DFT-HSE06 predicts that BaZnAl3 in I4mm has a ΔHf of -0.28 eV atom⁻¹. r²SCAN+SOC predicts that C4HfSi2W in P3m1 has a ΔHf of 0.02 eV atom⁻¹. DFT-PBEsol gives Al2AsSb in I-42d a ΔHf of -0.26 eV atom⁻¹. DFT-HSE06 gives SSc2 in P-3m1 a ΔHf of -1.37 eV atom⁻¹. vdW-DF3-opt2 predicts that In2PSb in Pmn21 has a ΔHf of -0.08 eV atom⁻¹. DFT-r2SCAN gives SnSi4C5 in I-4 a ΔHf of -0.11 eV atom⁻¹. rev-vdW-DF2 predicts that Ba4CdZn in Cmmm has a ΔHf of -0.24 eV atom⁻¹. SevenNet-l3i5 (machine-learned potential) predicts that InPO2 in R-3m (remark: doubtful: it relaxed to a cell whose proportions differ from the given one's by over 8%) has a ΔHf of -0.85 eV atom⁻¹. DFT (LDA) predicts that AgZn2Zr in Fm-3m has a ΔHf of -0.25 eV atom⁻¹. LAK gives Se2Te2VW in P3m1 (remark: doubtful: it includes the strain energy of another functional's geometry) a ΔHf of -0.34 eV atom⁻¹. WC predicts that Cl4K2S in I4/mmm has a ΔHf of -1.22 eV atom⁻¹. SCAN gives ZnCdHg2SeTe3 in Pmm2 (remark: doubtful: it includes the strain energy of another functional's geometry) a ΔHf of -0.34 eV atom⁻¹. r²SCAN+SOC predicts that BaSnZn2 in R-3m has a ΔHf of -0.29 eV atom⁻¹. DFT-PBEsol predicts that CuHfInPt in F-43m has a ΔHf of -0.57 eV atom⁻¹. DFT (LDA) gives Cu2MgSr in P63/mmc a ΔHf of -0.06 eV atom⁻¹. r²SCAN+SOC predicts that MoN2Ti in P-6 has a ΔHf of -1.17 eV atom⁻¹. r²SCAN+D3(BJ) gives PtS4Se2Sn2 in P3m1 a ΔHf of -0.52 eV atom⁻¹. DFT-PBEsol gives antiperovskite InNNi3 a ΔHf of -0.17 eV atom⁻¹. DFT (LDA) gives PdSiZr in P-6m2 a ΔHf of -0.95 eV atom⁻¹. r²SCAN+SOC predicts that BiGaGe2 in I-42d (remark: doubtful: it includes the strain energy of another functional's geometry) has a ΔHf of 0.12 eV atom⁻¹. MACE-MPA-0 (machine-learned potential) predicts that NbO8Zr3 in P-43m has a ΔHf of -3.26 eV atom⁻¹. DFT-HSE06 gives NaSnGaF6 in P312 (remark: doubtful: it includes the strain energy of another functional's geometry) a ΔHf of -2.64 eV atom⁻¹. DFT (LDA) gives delafossite CoO2Pd a ΔHf of -1.20 eV atom⁻¹. DFT-r2SCAN predicts that AlSSe3W in Amm2 has a ΔHf of -0.48 eV atom⁻¹. SevenNet-l3i5 (machine-learned potential) gives YAuAl2 in Cmcm a ΔHf of -0.69 eV atom⁻¹. SCAN gives Au4BaCaSi4 in Cmmm (remark: doubtful: it includes the strain energy of another functional's geometry) a ΔHf of -0.56 eV atom⁻¹. AM05 gives HfIr in P4/mmm a ΔHf of -0.88 eV atom⁻¹. As measured, HfIr (phase not stated) has a formation enthalpy of -196.1 kJ/mol (crystal structure not reported). MS-PBEl gives Fe4Sn3 in I4/mmm (remark: doubtful: it includes the strain energy of another functional's geometry) a ΔHf of 0.09 eV atom⁻¹. DFT-PBEsol predicts that ZrTaTiSi6 in P2 has a ΔHf of -0.62 eV atom⁻¹. PET-MAD-S 1.6 (machine-learned potential) predicts that AlGa5NP5 in Cm has a ΔHf of -0.46 eV atom⁻¹. r²SCAN+D4+SOC predicts that AsSb3Se2Te4 in Cm has a ΔHf of -0.14 eV atom⁻¹. DFT-r2SCAN predicts that Mo3Nb in Fm-3m has a ΔHf of -0.09 eV atom⁻¹.